Compound	Space group	System	Method	Remark	Result	experimental value
SnTe2	-	sheet, two layers, parallel, Te over a deeper Te	DFT-LDA	doubtful	electronic DOS in a window of about ±0.2 eV centered on the Fermi energy 0.565 states/eV per atom	-
ordered Cd$_{0.5}$Hg$_{0.5}$S	Pmn2$_1$, orthorhombic	-	DFT (PBE)	doubtful: it includes the strain energy of another functional's geometry	formation energy -0.41 eV/atom	-
CoNiSi2Ge2	P4mm	1 + 1 superlattice	DFT (r2SCAN)	doubtful: it includes the strain energy of another functional's geometry	formation energy -0.23 eV/atom	-
CoPtAl2	P21	-	DFT (PBEsol)	-	unit-cell parameter a 4.713 Å; b 4.749 Å; length of lattice vector c 4.724 Å; calculated density 9.675 g/cm3; mean nearest-neighbour (NN) spacing 2.431 Å; angle β between the conventional lattice vectors a and c 90.51 deg	-
MoCrW$_2$N$_4$	P-3m1, trigonal	m/n superlattice, m = 1, n = 1	MACE-MPA-0 (machine-learned potential)	-	bulk elastic modulus 409 GPa	-
Ni$_2$Co$_2$FeMn	P4mm, tetragonal	m/n superlattice, m = 1, n = 1	DFT (PBEsol)	doubtful	net magnetic moment μ 0.86 Bohr magnetons per atom	-
Al2GeI2	-	sheet, two layers, turned 180°, I over Al	r²SCAN+D3(BJ)	-	electron work function 4.48 eV	-
CuAu-ordered In$_{0.5}$Ga$_{0.5}$Sb	-	-	DFT (PBE)	-	unit-cell parameter a 4.540 Å; length of lattice vector c 6.443 Å; calculated density 5.353 g/cm3; mean nearest-neighbour (NN) spacing 2.754 Å; average distance d$_{avg}$ from In to the 4 nearest atoms 2.847 Å	-
HgZnSeS	R3m	1 + 1 superlattice	DFT (PBE)	doubtful	elastic modulus C$_{44}$ 17.87 GPa; Poisson's ratio (Hill) 0.338; longitudinal sound speed in the polycrystalline material 3.487 km s⁻¹; transverse sound velocity v$_t$ of the polycrystalline aggregate 1.726 km s⁻¹; elastic Debye temperature θ$_D$ 196.8 K	-
CaSnF2I2	P4mm	-	SCAN	-	conduction-band effective mass 0.43 m_0	-
InAlO3	-	sheet, two layers, turned 180°, O over O	optB88-vdW	doubtful	electron work function 8.24 eV	-
Cu3TeSe	Pm	2 + 2 superlattice	DFT (PBEsol)	-	formation energy -0.07 eV/atom	-
PtIr	P-3m1, trigonal	m/n superlattice, m = 2, n = 2	rev-vdW-DF2	-	electronic DOS in a window of about ±0.4 eV centered on the Fermi energy 1.369 states/eV per atom	-
ordered Mg$_{0.5}$Hg$_{0.5}$O	P3m1, trigonal	-	PBEsol0	-	calculated energy band gap 1.59 eV	-
TiZrSiGe	Pm, monoclinic	m/n superlattice, m = 1, n = 1	PET-OMat-S (machine-learned potential)	-	formation energy -0.75 eV/atom	-
Zr2S3Te	C2	-	DFT (r2SCAN)	-	formation energy -1.28 eV/atom	-
SnMnCu$_2$Se$_2$S$_2$	P-42$_1$m, tetragonal	m/n superlattice, m = 2, n = 2	PET-OMat-S (machine-learned potential)	-	bulk elastic modulus 59 GPa	-
WSSe	-	freestanding sheet, 180°-twisted bilayer, Se-on-S stacking	DFT (r2SCAN)	doubtful	CBM depth below vacuum 4.68 eV	-
MoWO6	P4mm	1 + 1 superlattice	DFT (PBE)	-	calculated density 5.382 g/cm3; mean nearest-neighbour (NN) spacing 1.815 Å; unit-cell parameter a 5.313 Å; length of lattice vector c 4.107 Å; average distance d$_{avg}$ from W to the 5 nearest atoms 1.875 Å; average distance d$_{avg}$ from Mo to the 5 nearest atoms 1.865 Å	-
Ge$_2$P$_2$Te	-	freestanding sheet, parallel-stacked bilayer, P on top of Ge	r²SCAN+D3(BJ)	-	electron work function 5.11 eV	-
BiSbSe$_3$	-	freestanding sheet, parallel bilayer, Se-on-Se stacking	DFT-LDA	-	CBM depth below vacuum 5.31 eV	-
Pt$_2$Ni$_2$GeSi$_3$	Pm, monoclinic	m/n superlattice, m = 2, n = 2	DFT (PBE)	-	average volume per atom 14.2 Å^3/atom	-
Zr2NiPtGe2	P-4m2	1 + 1 superlattice	DFT (PBEsol)	-	hole effective mass (harmonic mean over directions) 0.480 m_0; G$_{Hill}$ 73.93 GPa; aggregate Young's modulus Y (VRH) 191.2 GPa	-
CoPd	P-6m2	-	PBE+D2	-	formation energy 0.11 eV/atom	-
WO$_3$	R-3c, rhombohedral	-	DFT (PBEsol)	doubtful	conduction-band effective mass 0.25 m_0	WO3 (P21/c): electron mass = 0.9 m_e (298 K, approximate value)
Mo$_2$Ti$_2$CN$_3$	P3m1, trigonal	-	DFT (r2SCAN)	doubtful	net magnetic moment μ 0.19 Bohr magnetons per atom	-
Ni$_2$BaAsP	Cmme, orthorhombic	m/n superlattice, m = 2, n = 2	DFT (PBE)	-	formation energy -0.73 eV/atom	-
InS	-	freestanding sheet, 180°-twisted bilayer with S in the hollow position	hybrid DFT (HSE06)	-	VBM depth below vacuum 6.56 eV	-
BiSbTe$_3$	-	freestanding sheet, bilayer, 180° twist, Te above subsurface Te	HSE06@PBE	-	calculated smallest valence-to-conduction band gap at the same k-point 0.815 eV	-
InAlSc$_4$N$_6$	Pmmn, orthorhombic	m/n superlattice, m = 2, n = 2	DFT (PBE)	-	average volume per atom 11.4 Å^3/atom	-
SnTaBa$_2$O$_6$	P4/mmm, tetragonal	m/n superlattice, m = 1, n = 1	DFT (PBEsol)	-	G$_{Hill}$ 79.38 GPa; aggregate Young's modulus Y (VRH) 199.1 GPa	-
GaAlSe3	Cc	-	DFT (PBE)	-	average volume per atom 26.2 Å^3/atom	-